Simulation summary

Within SevenNet-l3i5 (machine-learned potential), the (110) facet of NaBa₂RuO₆ (Fm3̄m, #225) (5.8-Å-thick slab) is found to have a surface energy per unit area of 0.6 J/m^2.
Within GGA-PBEsol, the (110) facet of SrPt₂In₃ (Cmcm, #63) (20.2-Å-thick slab) is found to have a surface energy per unit area of 0.9 J/m^2.
Within r²SCAN, the (100) surface of PuSbTe (P4/nmm) (4.3 Å film) (remark: doubtful: it includes the strain energy of another functional's geometry) is found to have a surface energy per unit area of 0.5 J/m^2.
Within MACE-MPA-0 (machine-learned potential), the (010) surface of Sc2Mn2Ga2C (C2/m) (8.2 Å film) is found to have a surface energy per unit area of 1.7 J/m^2.
The (100) facet of Ti₃Au₄ (I4/mmm, #139) (8.4-Å-thick slab) was studied in GGA-PBEsol, where its surface energy per unit area equals 2.1 J/m^2.
The (112̄0) facet of β-ditantalum nitride (5.3-Å-thick slab) was studied in N12 (remark: doubtful: it includes the strain energy of another functional's geometry), where its surface energy per unit area equals 3.4 J/m^2.
The (010) facet of TiW₂AgAl₅ (Fmm2, #42) (20.2-Å-thick slab) was studied in WC (remark: doubtful: it includes the strain energy of another functional's geometry), where its surface energy per unit area equals 1.9 J/m^2.
Within r2SCAN+SOC, the (101̄0) facet of TaWGe (P6̄2m, #189) (18.3-Å-thick slab) (remark: doubtful: it includes the strain energy of another functional's geometry) is found to have a surface energy per unit area of 2.5 J/m^2.
The (010) facet of SrCuMnSe₃ (P2₁/m, #11) (7.8-Å-thick slab) was studied in HSE (remark: doubtful: it includes the strain energy of another functional's geometry), where its surface energy per unit area equals 0.5 J/m^2.
The (100) facet of ZrPt₇Ge₂ (I4/mmm, #139) (6.0-Å-thick slab) was studied in r2SCAN+D3(BJ), where its surface energy per unit area equals 2.3 J/m^2.
Within r²SCAN, the (100) surface of Pd5Au4Ag2 (P-1) (14.3 Å film) is found to have a surface energy per unit area of 1.6 J/m^2.
The (110) facet of MgRh₂Si (Fm3̄m, #225) (10.5-Å-thick slab) was studied in DFT-LDA (remark: doubtful: it includes the strain energy of another functional's geometry), where its surface energy per unit area equals 1.7 J/m^2.
The (10-10) surface of NiAl5 (P-3m1) (4.9 Å film) was studied in HSE (remark: doubtful: it includes the strain energy of another functional's geometry), where its surface energy per unit area equals 1.1 J/m^2.
The (0001) surface of eta-TiNi3 (P63/mmc) (10.3 Å film) was studied in SevenNet-l3i5 (machine-learned potential), where its surface energy per unit area equals 1.8 J/m^2.
The (010) facet of P₄N₆O (Pnnm, #58) (6.9-Å-thick slab) was studied in HSE, where its surface energy per unit area equals 1.1 J/m^2.
Within HSE, the (100) surface of SrCuZn2Ga (Imm2) (8.5 Å film) (remark: doubtful: it includes the strain energy of another functional's geometry) is found to have a surface energy per unit area of 0.9 J/m^2.
Within PET-OMat-S (machine-learned potential), the (100) facet of ordered Cd₀.₈Zn₀.₂S₀.₈Te₀.₂ (I4̄m2, #119) (6.2-Å-thick slab) (remark: doubtful: the cells may differ in a second way, such as a distortion that only some of them made, so their differences needn't come from the stated change) is found to have a surface energy per unit area of 0.3 J/m^2.
Within MS-B86bl, the (100) facet of Mg₄In₃Ga₂ (C2/m, #12) (9.2-Å-thick slab) (remark: doubtful: it includes the strain energy of another functional's geometry) is found to have a surface energy per unit area of 0.6 J/m^2.
The (110) facet of Sr₂HgGe (Fm3̄m, #225) (13.6-Å-thick slab) was studied in AM05 (remark: doubtful: it includes the strain energy of another functional's geometry), where its surface energy per unit area equals 0.8 J/m^2.
The (001) facet of YRu₄Sn₆ (I4̄2m, #121) (14.7-Å-thick slab) was studied in BEEF-vdW (remark: doubtful: it includes the strain energy of another functional's geometry), where its surface energy per unit area equals 1.4 J/m^2.
Within GGA-PBEsol, the (112̄0) facet of CsAcS₂ (R3m, #160) (4.4-Å-thick slab) is found to have a surface energy per unit area of 0.5 J/m^2.
The (001) facet of Ca₂CdSb₂ (Pnma, #62) (8.7-Å-thick slab) was studied in HSE, where its surface energy per unit area equals 0.6 J/m^2.
Within r²SCAN, the (110) facet of LaNi₃Zn₂ (Cmcm, #63) (6.1-Å-thick slab) is found to have a surface energy per unit area of 1.4 J/m^2.
Within SevenNet-l3i5 (machine-learned potential), the (110) facet of Sc₂NbZn (P4/mmm, #123) (6.5-Å-thick slab) is found to have a surface energy per unit area of 0.7 J/m^2.